Computed values

When an Ir interstitial defect in baddeleyite-type HfO$_2$ (spin magnetic moments of 0 and 1 μB in charge states +3 and +2, respectively) is calculated with HISS + one-dimensional multiphonon theory with HSE06 coupling (remark: a lower electronic state was found; an unsure charge correction; the host also self-traps holes; the repulsion is overstated; such values missed their lab check badly, and real capture can be far faster), the direct multiphonon hole capture cross-section at 300 K, charge state +2 is 8.3e-20 cm².